First-principles data

amorphous In-Ga-Zn oxide (In:Ga:Zn = 4:1:1), O atom (bonded to 2 In and 1 Ga; to 3 In and 1 Ga without the defect; 3.33 Å from the defect) at an O vacancy holding one H (charge -1; as H on metal; the missing O was bonded to 3 In and 1 Ga; nearest metals In at 1.6 Å, In at 1.7 Å, In at 2.5 Å, In at 3.3 Å and In at 3.4 Å) / r²SCAN (remark: such values missed their lab check; a learned potential made the glass; it may ionize in a larger cell; metals trap two of the electrons, and in HSE06 such forms are almost never as stable as charge +1) / oxygen-17 quadrupolar coupling C_Q -2.90 MHz / ηQ 0.66
interstitial O at the Σ11 (113)[1-10] symmetric tilt grain boundary in L12 Al3Sc, one solute atom per 1.11 nm² / GGA-PBEsol (remark: not checked against measurements) / segregation energy at the most stable site, relative to an interstitial site in bulk Al₃Sc (negative = favourable) -1.04 eV
amorphous mixed oxide of indium, gallium and zinc in the atomic proportions 2:1:1, Ga atom (with a share of the trapped electrons; neighbours O at 1.86, 1.93 and 1.97 Å; nearest metal In at 2.76 Å; 3.13 Å from the defect) at interstitial H (charge -1; as a hydroxyl; nearest metals Zn at 2.5 Å, Ga at 2.8 Å, In at 2.8 Å, In at 3.0 Å and In at 3.0 Å) / r²SCAN (remark: such values missed their lab check; a learned potential made the glass; it may ionize in a larger cell; metals trap two of the electrons, and in HSE06 such forms are almost never as stable as charge +1) / ⁷¹Ga quadrupolar coupling constant C_Q -18.7 MHz / ηQ 0.65
wurtzite Al₀.₇₅Sc₀.₂₅N co-doped with Be on 2.08% of cation sites and O on 2.08% of anion sites, stress-free, one quasi-random Al35Sc12BeN47O cell, single domain / LDA (remark: the same calculation in r2SCAN+rVV10 missed its lab check) / piezoelectric charge constant d33 20.0 pm/V / piezoelectric charge constant d31 -7.3 pm/V / piezoelectric charge constant d15 -2.7 pm/V / effective piezoelectric coefficient d33,f of a clamped film along c 11.26 pm/V